Computed values

1. monoclinic hafnium dioxide (No. 14), Al substitutional on Hf, charge +1, spin 1, about C1 symmetry, nucleus: Hf with 7 O at 2.01 to 2.29 Å, 4.08 Å from the atom with the most spin: DFT-HSE06 (remark: a lower, rearranged state exists; the isotropic part lacks core polarization) principal ¹⁷⁷Hf hyperfine value (smallest in size) -9.48 MHz, principal ¹⁷⁷Hf hyperfine value (middle in size) -10.1 MHz, principal ¹⁷⁷Hf hyperfine value (largest in size) -10.7 MHz
2. indium zinc oxide (amorphous, 5 In per 1 Zn), In atom (bonded to 6 O at 2.08 to 2.31 Å), defect-free, quenched sample 1: DFT-r2SCAN (remark: such values missed their lab check, which had only other elements; a learned potential made the glass) quadrupole coupling C_Q of ¹¹⁵In 208 MHz, field-gradient asymmetry η 0.66
3. corundum (aluminium oxide), Cu substitutional on Al, charge +1, spin 1/2, about C1 symmetry, nucleus: O with 3 Al at 1.85 to 1.97 Å and 1 Cu at 1.94 Å, 1.94 Å from the atom with the most spin: PBEsol on HSE06 geometries isotropic ¹⁷O hyperfine coupling a -34.8 MHz, axial ¹⁷O hyperfine coupling b (A∥ = a + 2b) -25.2 MHz, quadrupole coupling eQVzz/h of ¹⁷O -4.92 MHz, net spin on the atom (in its Voronoi cell) 0.151 electrons
4. OH-terminated amorphous SiO2 (4.1 OH nm⁻²), reaction [C6H4N3]* + Mo(CO)6 → [C6H4N3]Mo(CO)5* + CO at a full inhibitor layer of benzotriazole (bound by benzotriazole + OH* → C6H4N3* + H2O; 2.1 per nm²), 1.45 nm² cell, gas at 10 Pa: transition-state theory on rev-vdW-DF2//r2SCAN+rVV10 (remark: not checked against measurements; an unconfirmed saddle; one patch of a glass that a learned potential made; the slab has a lower form; with estimated vibrations) log10 of the net rate per site in s⁻¹, ignoring competing reactions (150 °C) -12.9, log10 of the net rate per site in s⁻¹, ignoring competing reactions (250 °C) -10.5, log10 of the net rate per site in s⁻¹, ignoring competing reactions (350 °C) -8.8
5. face-centered cubic gold, diffusion of interstitial O, path: the lowest for long-range travel: DFT-PBEsol (remark: this method missed its lab check) migration barrier at a hydrostatic volume change of -1.5% 0.574 eV, migration barrier at a hydrostatic volume change of +1.5% 0.575 eV, migration barrier at -2% biaxial strain in the (111) plane in the most favourable orientation 0.472 eV, migration barrier at +2% biaxial strain in the (111) plane in the most favourable orientation 0.536 eV, migration barrier at -1% strain under uniaxial stress along [100] in the most favourable orientation 0.574 eV, migration barrier at +1% strain under uniaxial stress along [100] in the most favourable orientation 0.573 eV
6. AlH(CH3)F(a) → AlH(CH3)(a) + F(a) on the Al-terminated (110) face of Al3Ta: rev-vdW-DF2 (remark: this method puts whole depositions too far uphill) reaction energy (each species adsorbed separately) 0.65 eV
7. pristine Si(001)(2×1), band of the antisymmetric Si-H stretch of SiH3 bonded to Sn (one mode per cell) at the reacting site after the step SiH4(g) → SiH3* + H* (at the two atoms of one dimer (bare Si and bare Sn)), 2.4 nm² cell: rev-vdW-DF2 (remark: the product may have lower forms) harmonic wavenumber 2160 cm-1
8. HfNBr2(a) → HfNBr(a) + Br(a) on HfN(100)-Hf/N: harmonic transition-state theory on r2SCAN+rVV10//rev-vdW-DF2 (remark: the same calculation in rev-vdW-DF2 missed its lab check on barriers; the program warned about an electronic state) log10 of the forward rate constant in s⁻¹ (200 °C) 4.1, log10 of the forward rate constant in s⁻¹ (300 °C) 5.6, log10 of the forward rate constant in s⁻¹ (400 °C) 6.7, log10 of the backward rate constant in s⁻¹ (300 °C, per site at unit coverages) 7.4
9. free pair of neutral silver and lanthanum atoms, lowest electronic state found, classical scattering by the repulsive part of the potential, by centre-of-mass energy: scalar-relativistic PBE0 (remark: not checked against measurements) momentum-transfer cross section (at 100 eV) 5.28 Å², momentum-transfer cross section (at 300 eV) 3.49 Å², momentum-transfer cross section (at 1000 eV) 2.03 Å², momentum-transfer cross section (at 3000 eV) 1.10 Å²
10. Ru(CH3C(CH2)C(CH2)CH2) adsorbed on Al-terminated RuAl(100): RPBE//rev-vdW-DF2 (remark: the same calculation in rev-vdW-DF2 missed its lab check) formation energy (against Ru(s), CH4(g) and H2(g)) 6.74 eV
11. carbon-doped ZrO2, monoclinic P21/c polymorph, 6.25% cation-site doping, stress-free, one quasi-random Zr30C2O64 cell: r2SCAN+rVV10 mean Born effective charge of C 2.68 e, mean Born effective charge of Zr 5.26 e, mean Born effective charge of O -2.55 e
12. amorphous InGaZnO4 of low density (5.53 g/cm³), O atom (bonded to 2 In and 2 Zn; 3.21 Å from the defect) at an O vacancy (charge 0; the missing O was bonded to 1 In, 1 Ga and 1 Zn; nearest metals Ga at 1.6 Å, In at 1.8 Å, Zn at 1.9 Å, Zn at 3.1 Å and Zn at 3.1 Å): DFT-r2SCAN (remark: such values missed their lab check; a learned potential made the glass; includes a lasting rearrangement of the glass; the sign means little, as η is near 1) quadrupole coupling C_Q of ¹⁷O 1.78 MHz, field-gradient asymmetry η 0.90